Calculated properties

Compound  Space group  System  Method  Remark  Result
single Nb adatom on a free-standing pristine GaSe monolayer  -  -  rev-vdW-DF2 on r2SCAN+rVV10 geometries  not checked against measurements; the top is a crossing of two electronic states; the highest hop lies on one face, not in the crossing  out-of-plane migration barrier through the layer, starting at the deepest site 2.59 eV
bare Pt(111) surface  -  etch step CHF3(g) → CHF2 (on 1 Pt) + F (on 1 Pt) (CHF3 breaking its C-F bond), 1.07 nm² surface cell  r2SCAN+rVV10  its electronic state is in doubt  qTS(Pt) of the reacting atom (Bader) 0.24 e; qTS(C) of the reacting atom (Bader) 1.55 e; qTS(F) of the reacting atom (Bader) -0.59 e
AlHF* → AlH* + F* on the Al-terminated RuAl(100) surface  -  -  harmonic transition-state theory on optB88-vdW//rev-vdW-DF2  the same calculation in rev-vdW-DF2 missed its lab check on barriers  lg(k_fwd/s⁻¹) at 200 °C 7.5; lg(k_fwd/s⁻¹) at 300 °C 8.5; lg(k_fwd/s⁻¹) at 400 °C 9.2; base-10 logarithm of the per-site reverse rate constant in s⁻¹ at 300 °C and unit coverages 10.2
loss of one F atom from adsorbed MoO₂F₂ to the Mo(111) surface, leaving MoO₂F* and F*  -  -  RPBE//rev-vdW-DF2  this method puts whole depositions too far uphill  energy of reaction with all species adsorbed separately -0.56 eV
SiMe3(OH) adsorbed on α-cristobalite SiO2(101) with 4.9 single silanols per nm²  -  adsorbed without dissociation, 0.61/nm²  r2SCAN+rVV10  -  q_ads (Bader, net) 0.04 e; E_vac(after adsorption) − E_vac(before adsorption) -0.36 eV
the gas-phase dissociative ionization e⁻ + PdS → Pd⁺ + S + 2 e⁻  -  -  CCSD(T)//ωB97X-D3(BJ)  not checked against measurements; a large triples correction; includes a large, rough spin-orbit shift  thermochemical onset at 0 K 10.90 eV
amorphous mixed oxide of indium, gallium and zinc in the atomic proportions 3:1:2  -  O atom (bonded to 2 In and 1 Zn; 3.22 Å from the defect) at an O vacancy (charge 0; the missing O was bonded to 1 In, 1 Ga and 2 Zn; nearest metals Ga at 1.7 Å, Zn at 1.8 Å, Zn at 1.9 Å, In at 2.6 Å and Ga at 3.3 Å)  r2SCAN  not checked against measurements; a learned potential made the glass; with the core hole its sign may differ  initial-state contribution to the O 1s binding energy shift from the average over O atoms in the defect-free film -0.69 eV; initial-state O 1s core-level binding energy shift relative to the same atom in the defect-free structure 0.03 eV
bare Ru(0001) surface  -  reaction [C6H17N2Si]* + Ru(EtCp)(NC4H4) → EtCp* + [C6H17N2Si]Ru(NC4H4)* (Ru(EtCp)(NC4H4) = (ethylcyclopentadienyl)(pyrrolyl)ruthenium) at a full inhibitor layer of bis(dimethylamino)dimethylsilane (bound by SiMe2(NMe2)2 → SiC6H17N2* + ½ H2; 1.9 per nm²), 1.57 nm² periodic slab, gas held at 10 Pa  transition-state theory on optB88-vdW//r2SCAN+rVV10  not checked against measurements; from a constrained structure, not a true saddle; with estimated vibrations  log10 k_fwd (k_fwd in s⁻¹, adsorbed reactant) at 250 °C -25.2
Si dangling bond (backed by two N and one O) with added H near the interface of Si4O5N2 on Si(001)  -  at a depth of 1.9 Å in amorphous Si₄O₅N₂ from interface 1  r2SCAN  one site in one model; a lower structure may be missing; not checked against measurements  binding energy (positive if bound) relative to interstitial H 4.3 Å into the amorphous Si4O5N2 (Fermi level at the VBM of Si) 2.05 eV; binding energy (positive if bound) relative to interstitial H 4.3 Å into the amorphous Si4O5N2 (Fermi level at mid-gap of Si) 2.72 eV; binding energy (positive if bound) relative to interstitial H 4.3 Å into the amorphous Si4O5N2 (Fermi level at the CBM of Si) 2.64 eV
amorphous Si₃N₄, surface groups: 4.3 NH₂/nm² + 4.3 NH/nm²  -  bis(cyclopentadienyl)dimethylhafnium adsorbed on a full inhibitor layer of acetylacetone (enol) (bound by Hacac + NH2* → C5H7O2* + NH3; 3.4 per nm²), less one molecule per cell,, 1.16 nm² supercell  transition-state theory on rev-vdW-DF2//r2SCAN+rVV10  not checked against measurements; one patch of a glass that a learned potential made; the slab has a lower form; with estimated vibrations  Arrhenius desorption activation energy of the intact molecule at 250 °C 0.59 eV; log10 of the rate constant for non-dissociative desorption in s⁻¹ at 150 °C 10.8; log10 of the rate constant for non-dissociative desorption in s⁻¹ at 250 °C 12.1; log10 of the rate constant for non-dissociative desorption in s⁻¹ at 350 °C 13.0
single Ta atom adsorbed on graphene  -  -  rev-vdW-DF2  the same calculation in r2SCAN+rVV10 missed its lab check on metal adatoms  adsorption energy relative to the free atom (negative = bound) -1.665 eV
ZrIr  Cmcm  DFT-r2SCAN optimised structure, a0 < c0 < b0  HSE06 + Boltzmann transport with a constant mean free path  the same calculation in r2SCAN missed its lab check; a component's sign depends on the scattering that is assumed; so anisotropic that a polycrystal's value can lie far from the mean  normal Hall coefficient at 295 K (low field along a, negative for n-type conduction) 13.9 ×10⁻¹⁰ m³/C; ordinary low-field Hall coefficient RH for B ∥ b at 295 K (negative for electrons) 1.57 ×10⁻¹⁰ m³/C; low-field ordinary Hall coefficient RH at 295 K for B ∥ c 3.99 ×10⁻¹⁰ m³/C; low-field ordinary Hall constant at 295 K, averaged over field directions (positive if hole-like) 6.48 ×10⁻¹⁰ m³/C
interstitial F in amorphous InGaZnO4 of low density (4.75 g/cm³)  -  at a site where it rests at charge -1 as a fluoride ion, with F bonded to Zn at 2.19 Å, In at 2.22 Å, Zn at 2.37 Å, Fermi level at the conduction band minimum, against ½F2  r2SCAN  a learned potential made the glass; not checked against measurements; one site in one model  ΔEf (charge -1) -3.35 eV
gaseous HfCp2(OH)  -  name: bis(cyclopentadienyl)(hydroxo)hafnium  PBE0-D3(BJ)//ωB97X-D3(BJ)  not checked against measurements  vertical IP 5.57 eV; adiabatic IP 5.51 eV
a Ge dangling bond (backed by two Ge and one Si) near the interface of SiO2 on relaxed Si0.25Ge0.75(001)  -  0.5 Å into the Si0.25Ge0.75 from interface 2, total charge 0, reaction: Ge• + H2 → Ge-H + H  LC-ωPBE  one path at one site in one model; the released atom ends up bonded, not free; the same calculation in HSE06 missed its lab check  ETS − EFS 1.53 eV
monoclinic (P21/c) Hf0.5Zr0.5O2 with La on 12.5% of the cation sites, Ge on 6.25% of the cation sites and compensating vacancies on 3.12% of the O sites  -  stress-free, one quasi-random Hf13Zr13La4Ge2O62 cell  r2SCAN+rVV10  -  density 7.622 g/cm³; effective infrared-active mode frequency 316 cm-1